Computed values

Formula  Symmetry  Case  Theory  Remark  Result
Al2GeSe  I-42d  -  DD-RSH-CAM  -  calculated minimum direct band gap 2.051 eV
AgAl2O3Br  Cm  -  optB88-vdW  doubtful  direction-averaged hole mass m_h (harmonic mean) 0.608 m_e
BaAgPO4  I-4  -  PBEsol  doubtful  direction-averaged hole mass m_h (harmonic mean) 6.880 m_e
KSrBi  F-43m  -  PET-OMat-S (machine-learned potential)  -  G_Hill 8.07 GPa; modulus of elasticity (Hill average) 21.15 GPa; c11 32.35 GPa; c12 11.67 GPa; c44 6.83 GPa; ν_VRH 0.310
sodium bismuth fluoride  P4/mmm  -  PBEsol  -  compression modulus 63 GPa
Hf2Pd3Ag  P4mm  +1% uniaxial strain along [001]  BEEF-vdW  -  mean atomic volume 17.9 Å^3/atom
BaRaZrSnO6  F-43m  -  LAK  -  enthalpy of formation -3.09 eV per atom
LiFe2IO6  R3  -  LDA+U  -  maximum local spin moment 4.101 Bohr magnetons
D022-TiGa3  -  -  PBEsol  -  c13 52.39 GPa; c33 211.9 GPa; c44 80.41 GPa; ν_VRH 0.205; longitudinal wave speed c_L in a polycrystal 5.654 km/s; aggregate shear-wave velocity V_S 3.442 km/s
IrPdGe  P-62m  -  HSE06  -  mean atomic volume 14.9 Å^3/atom
Li4CdN2  R-3m  -  PBEsol  -  mean atomic volume 10.9 Å^3/atom
hexagonal perovskite barium nickelate  -  -  HSE06  without LO-TO splitting  maximum zone-center phonon frequency (no LO-TO splitting) 667 1/cm
AgHgBi2As2  Pm  -  HSE06  -  calculated E_g 0.00 eV
CaCdSn  P63mc  at the lattice parameters of SrCdSn  vdW-DF-cx  -  density of states N(E) averaged over approximately E_F ± 0.2 eV 0.136 states/eV per atom
Li2TlSb  Fm-3m  -  r2SCANh  -  mean atomic volume 21.7 Å^3/atom
Zr2Pt2GeSi  R3m  -  r2SCAN  -  direction-averaged hole mass m_h (harmonic mean) 0.406 m_e